{"compound": "Ba3HfF10", "space_group": "Cmcm", "system": "substitutional Al on the Hf site", "method": "r2SCAN with HSE06 band edges", "remark": "further charges may be stable", "unpaired electrons (charge 0)": 1, "unpaired electrons (charge -1)": 0.00}
{"compound": "Y4GeO8", "space_group": "Pnma", "system": "substitutional Sb on the Ge site", "method": "r2SCAN with HSE06 band edges", "unpaired electrons (charge +1)": 0.00, "unpaired electrons (charge 0)": 1, "unpaired electrons (charge -1)": 0.00}
{"compound": "AgZn2GaO4", "space_group": "I-42m", "system": "substitutional Mg on the Ga site", "method": "r2SCAN with HSE06 band edges", "remark": "further charges may be stable", "unpaired electrons (charge 0)": 1, "unpaired electrons (charge -1)": 0.00}
{"compound": "MgMoN2", "space_group": "P6_3/mmc", "system": "Mo on the N site", "method": "r2SCAN with HSE06 band edges", "unpaired electrons (charge +1)": 2, "unpaired electrons (charge 0)": 1, "unpaired electrons (charge -1)": 0.00, "unpaired electrons (charge -2)": 1}
{"compound": "CaGeSiO5", "space_group": "C2/c", "system": "vacancy on the Si sublattice", "method": "r2SCAN with HSE06 band edges", "unpaired electrons (charge +3)": 1, "unpaired electrons (charge +2)": 0.00, "unpaired electrons (charge +1)": 1, "unpaired electrons (charge -1)": 1, "unpaired electrons (charge -2)": 0.00, "unpaired electrons (charge -3)": 1}
{"compound": "PdGeS3", "space_group": "C2/m", "system": "interstitial Ge", "method": "r2SCAN+rVV10 with HSE06 band edges", "unpaired electrons (charge +2)": 0.00, "unpaired electrons (charge +1)": 1, "unpaired electrons (charge 0)": 0.00}
{"compound": "NaP15", "space_group": "P-1", "system": "substitutional Si on the P site, site 2i at 0.34 0.69 0.93", "method": "r2SCAN+rVV10 with HSE06 band edges", "remark": "further charges may be stable", "unpaired electrons (charge 0)": 1, "unpaired electrons (charge -1)": 0.00}
{"compound": "CuAu-I-type GaSb0.5As0.5", "system": "vacancy on the As sublattice", "method": "r2SCAN+rVV10 with HSE06 band edges", "unpaired electrons (charge +1)": 0.00, "unpaired electrons (charge -1)": 0.00, "unpaired electrons (charge -2)": 1, "unpaired electrons (charge -3)": 0.00}
{"compound": "Ba(N3)2", "space_group": "P2_1/m", "system": "H in an interstitial position", "method": "r2SCAN with HSE06 band edges", "unpaired electrons (charge +1)": 0.00, "unpaired electrons (charge 0)": 1, "unpaired electrons (charge -1)": 0.00}
{"compound": "corundum-type Mg4Ta2O9", "space_group": "P-3c1", "system": "Ta on Mg's site, site 4d at 1/3 2/3 0.31", "method": "r2SCAN with HSE06 band edges", "unpaired electrons (charge +3)": 0.00, "unpaired electrons (charge +2)": 1, "unpaired electrons (charge +1)": 0.00, "unpaired electrons (charge 0)": 1, "unpaired electrons (charge -1)": 0.00, "unpaired electrons (charge -2)": 1}
{"compound": "Al4SiC4", "space_group": "P6_3mc", "system": "vacancy on the C sublattice, site 2b at 1/3 2/3 0.98", "method": "r2SCAN with HSE06 band edges", "remark": "further charges may be stable", "unpaired electrons (charge +2)": 0.00, "unpaired electrons (charge +1)": 1, "unpaired electrons (charge 0)": 0.00}
{"compound": "Sc2SeS2", "space_group": "Immm", "system": "S self-interstitial", "method": "r2SCAN with HSE06 band edges", "unpaired electrons (charge +1)": 1, "unpaired electrons (charge 0)": 0.00, "unpaired electrons (charge -1)": 1}